[a mean-field microkinetic model on rev-vdW-DF2 (worse than guessing on published processes)] thermal atomic layer deposition of Ru on Ru(101̄5) using RuCp2 and N₂H₄, doses: 10 Pa for 2 s then 100 Pa for 10 s, with 5 s purges (remark: this model missed its lab check; every site acts as a step edge in the model; the precursor already loosens a ligand as it lands; the model has no sink for the precursor's carbon, so any that stays limits growth; no growth of Ru, with solid C favoured; that may be false, as this functional puts deposition too far uphill): net Ru growth per cycle (100 °C) = 0.00 atoms/nm², net Ru growth per cycle (200 °C) = 0.00 atoms/nm², net Ru growth per cycle (300 °C) = 0.013 atoms/nm², net Ru growth per cycle (400 °C) = 0.13 atoms/nm²